First-principles data

α-cristobalite SiO2(101) with a single-silanol density of 4.9 nm⁻², band of the bend of OH bonded to Si (mixed with the motion of the slab's own bonds; Si-O stretch of OH bonded to Si; the lower in wavenumber of 2 such; 2 modes per cell) at the reacting site before the step O-HfCl3* + MeNH2 → O-HfCl2(NHMe)* + HCl (earlier: HfCl4 binds at O-H and loses Cl as HCl), lateral cell size 1.6 nm² | DFT-PBEsol (remark: not checked against measurements; less sure, as it couples to atoms that were held; rough, from few k-points) | infrared intensity (per cell, summed over both in-plane directions): 390 km/mol